Calculated properties

one Hf atom on free-standing monolayer 1H-NbS2 with one S vacancy in the upper face, where it lands from above
functional: rev-vdW-DF2
remark: the same calculation in r2SCAN+rVV10 missed its lab check
height above the mid-plane of the sheet: 2.18 angstrom

hexagonal BN, B_N–H_i pair, at the measured lattice, charge +1, Cs symmetry, atom: the defect's H, with 2 B as neighbours
functional: DFT-r2SCAN
Einstein frequency along the stiffest axis (all other atoms fixed): 2044 cm⁻¹
middle principal Einstein frequency of the atom with the rest of the lattice held fixed: 1856 cm⁻¹
lowest vibrational wavenumber from the single-atom partial Hessian (all other atoms frozen): 708 cm⁻¹

B at the coincidence interface of Mo(110) with N-terminated wurtzite AlN(000-1), one solute atom per 0.84 nm², matched at 6:5 surface cells, rotated by 19.5°, AlN strained by 1.4% and -0.6%
functional: DFT-r2SCAN
remark: this method missed its lab check; an idealized interface, with no sites tried inside the AlN; includes a transfer of charge that parted faces wouldn't have
effect of solute on work of separation, per solute atom, Rice-Wang (positive = cohesion-enhancing, negative = embrittling), AlN-side fracture surface carrying the solute: -3.84 eV
change in work of separation per unit area, solute on the AlN fracture surface: -0.73 J m⁻²

(101) surface of α-cristobalite SiO2 with 4.9 Si–H bonds per nm², reaction HfCl4 → HfCl3* + Cl* (opening one of the surface's Si-O bonds), slab cell with a surface area of 1.63 nm²
functional: r2SCAN+rVV10
remark: not checked against measurements
ΔE, separated reactants → adsorbed products: 0.64 eV

isolated neutral Ne–P atom pair, most stable electronic state found, E = 0 for the dissociated atoms
functional: scalar-relativistic CCSD(T)
remark: not checked against measurements
energy relative to the separated atoms at R = 2.4 Å: 0.463 eV
energy relative to the separated atoms at R = 2.6 Å: 0.232 eV
energy relative to the separated atoms at R = 2.8 Å: 0.111 eV
energy relative to the separated atoms at R = 3 Å: 0.050 eV

THF-loss channel leading to HfCl4⁻ in gas-phase DEA to HfCl4·THF, thf: tetrahydrofuran
functional: ωB97M-V//ωB97X-D3(BJ)
remark: not checked against measurements
thermodynamic threshold (T = 0 K): -0.17 eV

amorphous In-Ga-Zn oxide (In:Ga:Zn = 4:1:1), In atom (bonded to 6 O; to 5 O without the defect; 3.50 Å from the defect) at an O vacancy holding one H (charge +1; as H on metal; the missing O was bonded to 4 In; nearest metals In at 2.0 Å, In at 2.1 Å, In at 2.2 Å, In at 2.8 Å and In at 3.7 Å)
functional: LAK on r2SCAN geometries
remark: such values missed their lab check, which had only other elements; a learned potential made the glass
nuclear quadrupole interaction constant C_Q(¹¹⁵In): -209 MHz

the reaction SiH2OH* → SiH2* + OH* on Ru(10-15)
functional: optB88-vdW//rev-vdW-DF2
remark: the same calculation in rev-vdW-DF2 missed its lab check; a bond is so stretched that an adsorbate may be little more than its pieces; the barrier may be far too high, as the path may not begin at the reactant's lowest pose
reaction barrier measured from the adsorbed reactant: 0.95 eV

amorphous InGaZnO4, O atom (bonded to 1 In, 2 Ga and 1 Zn; to 1 In and 2 Ga without the defect; 3.45 Å from the defect) at an O vacancy (charge +2; the missing O was bonded to 2 In and 2 Zn; nearest metals Zn at 2.1 Å, In at 2.3 Å, In at 2.4 Å, Zn at 2.6 Å and Ga at 3.2 Å)
functional: LAK on r2SCAN geometries
remark: such values missed their lab check; a learned potential made the glass
NQCC C_Q for ¹⁷O: -2.99 MHz

free pair of neutral thallium atoms, most stable electronic state found, E = 0 for the dissociated atoms
functional: scalar-relativistic CCSD(T)
remark: not checked against measurements
energy relative to the separated atoms at R = 0.9 Å: 662.1 eV
energy relative to the separated atoms at R = 1 Å: 418.9 eV
energy relative to the separated atoms at R = 1.1 Å: 271.1 eV

O-vacancy defect near the interface of an amorphous HfO2 film on amorphous InGaZn4O7, 6.7 Å into the amorphous InGaZn4O7 from interface 1, total charge 0, reaction: the O vacancy + H2 → 2 H on its cations
functional: DFT-HSE06
remark: one path at one site in one model; not checked against measurements
initial-state energy on the reaction path, measured from the bare neutral site and isolated H2: 0.55 eV
apparent activation energy relative to the separated neutral site and gas-phase H2: 2.03 eV
energy change from the isolated neutral site and gaseous H2 to the final state: 1.31 eV

a-HfO2 on a-InGa3Zn2O8, Zn atom (bonded to 4 O at 1.90 to 2.02 Å; 6.2 Å into the amorphous InGa3Zn2O8 from the interface) in a stack
functional: DFT-HSE06
remark: one small model of the interface
IAO-derived net atomic charge q(Zn) in the ground state: 1.53 e

Ruddlesden-Popper Ca3Zr2O7, (001) film at -2% biaxial strain, space group Cmc21, the ideal Ruddlesden-Popper cell's axes a ≤ b
functional: r2SCAN+rVV10
remark: not checked against measurements
a: 3.950 angstrom
unit-cell edge length b: 3.950 angstrom
unit-cell dimension c: 20.119 angstrom
volume per f.u.: 156.97 Å3
⟨B–X–B⟩ angle (B = octahedral cation, X = bridging anion): 144.9 °

amorphous In-Sn-O (In:Sn = 5:1)
functional: DFT-r2SCAN
remark: a learned potential made the glass; not checked against measurements
share of In atoms that are 4-coordinate: 1 %
share of In atoms that are 5-coordinate: 35 %
share of In atoms that are 6-coordinate: 60 %
share of In atoms that are 7-coordinate: 4 %

hydroxylated m-HfO2(-111) (2.3 terminal OH nm⁻², 2.3 bridging OH nm⁻²), reaction O-H* + Hf(OiPr)4 → O-Hf(OiPr)3* + iPrOH (first ligand exchange), lateral cell area of 1.31 nm²
functional: transition-state theory on r2SCAN+rVV10
remark: this method missed its lab check on barriers; the products lie above the transition state
log10 of the rate constant in s⁻¹ from the adsorbed state at 100 °C: 5.5
log10 of the rate constant in s⁻¹ from the adsorbed state at 200 °C: 7.1
log10 of the rate constant in s⁻¹ from the adsorbed state at 300 °C: 8.0
log10 of the rate constant in s⁻¹ from the adsorbed state at 400 °C: 8.7

amorphous In-Zn oxide (In:Zn = 1:3), O atom (bonded to 2 In and 2 Zn at 1.93 to 2.16 Å), defect-free, quenched sample 2
functional: r2SCAN with semicore states
remark: such values missed their lab check; a learned potential made the glass
NQCC C_Q for ¹⁷O: -1.55 MHz

freestanding anatase (I41/amd) TiO2 (001) slab with 6 cation layers, clean surface
functional: r2SCAN+rVV10
remark: this method missed its lab check
expansion (+) or contraction (−) of the 1–2 cation layer spacing relative to bulk (numbering starts at the outermost layer, both faces averaged): -2.8 %
expansion (+) or contraction (−) of the 2–3 cation layer spacing relative to bulk (numbering starts at the outermost layer, both faces averaged): 0.3 %
expansion (+) or contraction (−) of the 3–4 cation layer spacing relative to bulk (numbering starts at the outermost layer, both faces averaged): -0.2 %

gaseous CoHCl(CO)2(NO)
functional: r2SCAN-D4//ωB97X-D3(BJ)
remark: spin-contaminated
E(triplet) − E(singlet): 84.4 kJ mol⁻¹

[MoO2(O2)(H2O)2] in aqueous solution, roughly trigonal prismatic, singlet, ligand bound by 2 O; ligand, in any protonation state: peroxide
functional: ωB97M-V/SMD//B3LYP-D4 with no outer waters
WBI between Mo and the ligand's donor O: 0.69
smallest Wiberg bond order between Mo and an oxo ligand: 1.60
largest Wiberg bond order between Mo and an oxo ligand: 1.62
smallest Wiberg bond order among the Mo–OH2 bonds: 0.29
highest WBI among the Mo–H2O bonds: 0.30

formation of CoCl and HCl from CoCl2 and a free H atom via gas-phase abstraction
functional: transition-state theory with Eckart tunneling on PW6B95-D3(BJ)//ωB97X-D3(BJ)
remark: not checked against measurements; in ωB97M-V at 300 °C it's limited by collisions, so only an upper bound; overstated, as the saddle lies below the reactants
log₁₀[k_∞(100 °C)/(cm³ molec⁻¹ s⁻¹)]: -8.7
log₁₀[k_∞(200 °C)/(cm³ molec⁻¹ s⁻¹)]: -8.6
log₁₀[k_∞(300 °C)/(cm³ molec⁻¹ s⁻¹)]: -8.6
log₁₀[k_∞(400 °C)/(cm³ molec⁻¹ s⁻¹)]: -8.5

amorphous phase of In-Ga-Zn-O with 2:1:1 cation stoichiometry, O atom (bonded to 1 In, 1 Ga and 2 Zn; to 1 In, 1 Ga and 1 Zn without the defect; 2.70 Å from the defect) at an O vacancy holding two H (charge 0; as two H on metals; the missing O was bonded to 3 In and 1 Zn; nearest metals In at 2.0 Å, In at 2.2 Å, In at 2.3 Å, Zn at 3.1 Å and Ga at 3.6 Å)
functional: DFT-r2SCAN
remark: not checked against measurements; a learned potential made the glass; with the core hole its sign may differ
O 1s XPS binding energy shift (initial-state approximation) referenced to the mean of all O sites in the defect-free film: 0.30 eV
ΔE_B(O 1s, initial state) with respect to the same site in the defect-free cell: 0.15 eV

removal of one neutral chlorine atom from a free, rearranged ZrH3Cl⁺ ion to leave ZrH3⁺
functional: ωB97M-V//ωB97X-D3(BJ)
remark: not checked against measurements
ΔE of dissociation at 0 K: 4.39 eV

barium-doped Hf0.5Zr0.5O2, monoclinic P21/c polymorph, 3.12% cation-site substitution, 1.56% of O sites vacant as compensation, lattice-matched to the polar phase's (001) plane under -1% biaxial strain, own minimum-energy orientation, cation disorder from a single Zr16Hf15BaO63 SQS
functional: r2SCAN+rVV10
density (ρ): 8.001 g/cc
effective infrared-active mode frequency: 350 cm⁻¹

amorphous Al2O3 with 7.2 OH per nm², thiophene adsorbed, 1.11 nm² cell
functional: transition-state theory on HSE06-D3(BJ)//r2SCAN+rVV10
remark: not checked against measurements; includes a surface proton's move; one patch of a glass that a learned potential made; the slab has a lower form
Arrhenius activation energy of molecular desorption at 250 °C: 0.76 eV
log10 of the rate coefficient for molecular desorption in s⁻¹ at 150 °C: 6.9
log10 of the rate coefficient for molecular desorption in s⁻¹ at 250 °C: 8.6
log10 of the rate coefficient for molecular desorption in s⁻¹ at 350 °C: 9.8
log10 of the rate coefficient for molecular desorption in s⁻¹ at 450 °C: 10.6

Si2CN4 (#41), P_C
functional: DFT-HSE06
remark: this charge state isn't settled
shortest P–N separation, defect charge -3: 1.57 angstrom
P off-site displacement, q = -3: 1.20 angstrom

double-layer α-In2Se3 with an AcBbA lower layer (4-fold side up) and a BcCaB upper layer (4-fold side down), at 8 GPa vertical pressure, sites listed from the bottom up, capitals for anions
functional: rev-vdW-DF2
remark: not checked against measurements; a layer's own planes slip at some shifts, so it may keep its form only by symmetry; the stacking is a saddle in r2SCAN+rVV10 once the layers' own planes may shear
electrostatic potential step Δφ across the slab (vacuum above minus below): -9.6 mV
interlayer shear mode (SM) frequency for rigid layers: 28.6 cm⁻¹
layer-breathing mode (LBM) frequency for rigid layers: 47.6 cm⁻¹
difference in mean electrostatic potential at the atomic sites (upper layer minus lower): -1.4 mV

reaction PH* → H* + P* on Ni/Si-terminated NiSi(010) (axes b < a < c)
functional: rev-vdW-DF2
d_TS(P-H), breaking bond: 1.83 angstrom
ν‡ (magnitude of the imaginary frequency, fixed slab): 595 cm⁻¹
q_Bader(ads) at the TS: -0.83 e
E_ZPE(TS) − E_ZPE(IS): -0.08 eV

tellurantimony (Sb2Te3), C_Sb
functional: r2SCAN+rVV10
unpaired electron count at charge +1: 0.0
unpaired electron count at charge 0: 1
unpaired electron count at charge -1: 0.0
m_loc(C), q = 0, PAW-sphere projection: 0.16 Bohr magnetons

hcp-Ru(0001)/MnP-type-PtSi(010) interface, stacking from bottom to top, 16:3 coincidence cell, strain ≤ 2.5%, close-packed rows rotated by 8° from one crystal to the next
functional: PBEsol + Landauer transport
remark: the same calculation in r2SCAN missed its lab check on sharp joins of pure metals; an idealized interface; a lower structure may exist
RA product: 2.25 fΩ m²
mean probability of electron backscattering into the lower Ru for incidence from that side: 84.0 %
R̄ for electrons incident from the upper PtSi: 36.7 %
G/A (Landauer): 0.2682 ×10¹⁵ S/m²

W (110), bare, reaction MoCp2H2 → MoH(C5H5)2* + H* (MoCp2H2 = bis(cyclopentadienyl)dihydridomolybdenum) at a full inhibitor layer of acetic acid (bound by AcOH → C2H3O2* + ½ H2; 7.4 per nm²), less one molecule per cell,, cell footprint 1.48 nm², gas pressure set to 10 Pa
functional: transition-state theory on rev-vdW-DF2//r2SCAN+rVV10
remark: not checked against measurements; from a constrained structure, not a true saddle; its electronic state is in doubt; the inhibitors move aside, over an unknown barrier; with estimated vibrations
log k (base 10, k in s⁻¹) for the surface reaction from the adsorbed state at 250 °C: -19.4

aqueous half-reaction [Cu(C6H4O2)(H2O)2] + e⁻ ⇌ [Cu(C6H5O2)(OH)]⁻ + H2O, ligand, in any protonation state: catecholate
functional: PBE0-D3(BJ)/SMD//B3LYP-D4 with no outer waters and a literature proton hydration energy
remark: the same calculation in ωB97M-V/SMD missed its lab check; the method's mean absolute error on like measurements is 0.38 V; a ligand is largely a radical, so the oxidation state is only formal
E° vs SHE: 0.19 V

gaseous CoCl(CO)3⁺, quartet, cation of: tricarbonylchlorocobalt
functional: B2GP-PLYP-D3(BJ)//ωB97X-D3(BJ)
remark: a ground state's spin is unsure
ΔE_elec (doublet − quartet): 0.02 eV